First-principles data

CdZn3S4 [P3m1] (on the lattice of MgZn3S4) was studied in GGA-PBEsol (remark: without LO-TO splitting), where its highest Γ-point phonon frequency equals 356 cm⁻¹.

ordered Ge0.5Sn0.5O2 [No. 216] was studied in GGA-PBE, where its formation enthalpy equals -1.32 eV atom⁻¹.

1T-zirconium ditelluride was studied in LDA, where its V/N equals 27.7 Å^3/atom.

Within HSE, ordered MnS0.5Se0.5 [No. 21] is found to have a computed band gap of 3.04 eV.

BiIn3O6 [R3] was studied in vdW-DF-cx, where its computed smallest valence-to-conduction band gap at the same k-point equals 2.256 eV.

Within GGA-PBE, NbCo2Ti [P4/mmm] is found to have a density of 7.953 g/cm³, a mean NN distance of 2.552 angstrom, a cell parameter a of 2.846 angstrom, a lattice constant c of 6.667 angstrom and a mean Ti-site bond distance (CN = 8) of 2.486 angstrom.

Within SCAN, Sr2PtWO6 [No. 87] (remark: doubtful: it includes the strain energy of another functional's geometry) is found to have a formation enthalpy of -2.38 eV atom⁻¹.

NbWAs2P2 [Cm] (+3% uniaxial strain along [001], other dimensions held) was studied in r²SCAN, where its D(E) averaged from about 0.2 eV below to about 0.2 eV above E_F equals 0.457 states/eV per atom, its strain energy per atom equals 12.13 meV atom⁻¹ and its applied uniaxial stress (σ > 0 for tension) equals 7.685 GPa.

TiMo2 [No. 164] was studied in MACE-MPA-0 (machine-learned potential) (remark: without LO-TO splitting), where its highest Γ-point phonon frequency equals 235 cm⁻¹.

Within optB88-vdW, MnFeSe2 [No. 164] (-1.6% uniaxial strain along [0001]) is found to have a magnetization M of 1.24 μB per atom.

Within GW (G0W0 from PBE), CsNbF6 [R-3] (-1.5% uniaxial strain along [0001], other dimensions held) is found to have a computed band gap of 9.62 eV.

Zr2TaCo3 [No. 8] was studied in EAM (force field) (remark: doubtful: it relaxed to a cell whose proportions differ from the given one's by over 8%), where its lowest q = 0 optical phonon frequency ν_opt (minus sign if imaginary) equals 45.48 cm⁻¹.

Within MACE-MPA-0+D3(BJ) (machine-learned potential), CaMg2PBi [No. 156] (+3.6% biaxial strain in the (11-20) plane) is found to have a lowest q = 0 optical phonon frequency ν_opt (minus sign if imaginary) of 94.60 cm⁻¹.

Hf2SnSe6 [P-3m1] was studied in HSE06@PBE, where its computed band gap equals 0.97 eV.

Within rSCAN, ordered Ge0.25Si0.75O2 [No. 65] is found to have a V/N of 8.2 Å^3/atom.

GaBP2 [No. 156] (-1% biaxial strain in the (0001) plane) was studied in LDA, where its lowest q = 0 optical phonon frequency ν_opt (minus sign if imaginary) equals 117.5 cm⁻¹.